Compound; System; Theory; Remark; (0/-1) charge transition level above the VBM of Si0.75Ge0.25 [eV]; E_CBM(Si0.75Ge0.25) − ε(0/-1) [eV]; Thermodynamic transition level ε(0/-1) relative to the valence band maximum of amorphous SiO2 [eV]; E_C − E_t (0/-1, a-SiO2) [eV]; (-1/-2) charge transition level above the VBM of Si0.75Ge0.25 [eV]; E_CBM(Si0.75Ge0.25) − ε(-1/-2) [eV]
Si vacancy near the interface of nitrided SiO2 on Si0.75Ge0.25(110) strained to Si; 8.5 Å into the Si0.75Ge0.25 from interface 1, at a site bonded to 3 Ge + 1 Si; HSE; "one site in one model; this method missed its lab check"; 0.53; 0.37; 4.29; 3.18; 0.80; 0.09